{"formula": "tetragonal Ta5Mo3", "sg": "I4mm", "case": "vanadium incorporated on the Ta sublattice (site 1 of 4), 1 in 20", "xc": "PET-OMat-S (machine-learned potential)", "ΔE_sub [eV]": 0.27}
{"formula": "hexagonal Sc5Si3", "sg": "P63/mcm", "case": "Cd incorporated on the Sc sublattice (15-fold site), 1 in 20", "xc": "PET-OMAD-S (machine-learned potential)", "ΔE_sub [eV]": 1.31}
{"formula": "laitakarite (Bi4Se3)", "sg": "R-3m", "case": "Au substituting for Bi (3-fold site), 1 in 16", "xc": "mBEEF", "remark": "doubtful: it includes the strain energy of another functional's geometry", "ΔE_sub [eV]": 0.50}
{"formula": "Ga5Al3Sb8", "sg": "Cm", "case": "Te substituting for Sb (site 2 of 8), 1 in 24", "xc": "DFT-LDA", "remark": "doubtful: it includes the strain energy of another functional's geometry", "ΔE_sub [eV]": 0.26}